DFT results

Within DFT (PBEsol), Ni1 Pd1 Si2 (Pmc2_1) (uniaxial strain ∥ [001]: +2%, transverse dimensions constant) is found to have a density of states within about 0.2 eV of the Fermi energy of 0.285 states/eV per atom and a σ (uniaxial, tension positive) of 5.441 GPa.